| Compound | Case | Functional | Remark | Result |
|---|---|---|---|---|
| surface reaction cyclo[CH(SiCl$_{3}$)CHCHCHCH]* → cyclo[CH(SiCl$_{2}$)CHCHCHCH]* + Cl* over the Si-terminated (10$\bar{1}$2) plane of NbSi$_{2}$ | - | optB88-vdW//rev-vdW-DF2 | the same calculation in rev-vdW-DF2 missed its lab check; the surface itself rearranges | E$_{a}$ from the adsorbed reactant 1.33 eV; apparent activation energy relative to the gas-phase reactant -0.05 eV |
| gaseous Cr(CO)5(NH3) | - | PBE0-D3(BJ) | - | shortest Cr-C bond in the coordination sphere of the central atom 1.833 Å; maximum Cr-C distance between the central atom and its ligands 1.884 Å; R(Cr-N), central atom-ligand 2.197 Å; IAO net atomic charge on the central chromium atom 0.35 e; QTAIM atomic charge q(Cr) at the central atom 1.18 e |
| alpha-quartz silicon(IV) oxide | complex of a germanium atom occupying a silicon lattice site and an oxygen self-interstitial, charge -2, atom: Si with 5 O at 1.67 to 1.78 Å, 1.6 Å from the defect | HSE06 ΔSCF on r2SCAN geometries | such values missed their lab check; the frozen core may make Si's shifts 10 to 20% too large | Si 2p core-level binding energy shift from the defect-free crystal -3.10 eV |
| free-standing (101) slab of tetragonal (P42/nmc) HfO$_{2}$ with 6 cation layers | indexed on a 3.6 × 3.6 × 5.2 Å cell, 1×2 cell, bare, doped with 1 Si for Hf per 89 Å² cell, dopants in the outermost cation layer | PBEsol on r2SCAN+rVV10 geometries | not checked against measurements; the doped film is only metastable | E$_{sol}$ (α-cristobalite in, m-HfO$_{2}$ out) 0.521 eV per Si; vacuum-level step change ΔΔE_vac (doped minus undoped, dopant side minus opposite side) 0.56 eV |
| amorphous In-Ga-Zn oxide (In:Ga:Zn = 1:1:2) | In atom (bonded to 5 O and 1 H; to 5 O without the defect; 2.05 Å from the defect) at interstitial H (charge -1; as H on metal; nearest metals Zn at 1.7 Å, In at 2.1 Å, Zn at 2.3 Å, Ga at 2.6 Å and In at 3.2 Å) | DFT (r2SCAN) | such values missed their lab check, which had only other elements; a learned potential made the glass; usually not the lowest form at this charge | ¹¹⁵In quadrupolar coupling constant C_Q -235 MHz; quadrupolar asymmetry parameter η$_{Q}$ 0.88 |
| InGaZnO$_{4}$ with an amorphous structure | O atom (bonded to 4 Zn at 1.90 to 2.04 Å), pristine structure from quench run 2 | DFT (r2SCAN) | such values missed their lab check; a learned potential made the glass | nuclear quadrupole coupling constant C_Q of ¹⁷O 2.35 MHz; quadrupolar asymmetry parameter η$_{Q}$ 0.81 |
| gas-phase dissociative electron attachment e⁻ + acac → CH3C(O)CHCO⁻ + CH3 | parent molecule: the neutral radical of the acetylacetonato ligand | B2GP-PLYP-D3(BJ)//ωB97X-D3(BJ) | not checked against measurements | thermodynamic energy threshold E$_{thr}$ at 0 K 0.34 eV |
| Cp adsorbed on Ni/Si-terminated NiSi(010) (axes b < a < c) | - | RPBE//rev-vdW-DF2 | the same calculation in rev-vdW-DF2 missed its lab check | E$_{f}$ (vs. CH$_{4}$(g), H$_{2}$(g)) 5.84 eV |